[r2SCAN meta-GGA] NbV₃O₈ (Cmmm) (remark: doubtful: it includes the strain energy of another functional's geometry): E_form = -2.69 eV per atom